Crystal & Case & Functional & Shortest bond from adsorbate C to surface Co [Å] \\
\hline
3-hexyne adsorbed on bare Co(0001) & molecular adsorption, coverage 0.68 nm⁻² & rev-vdW-DF2 & 2.02 \\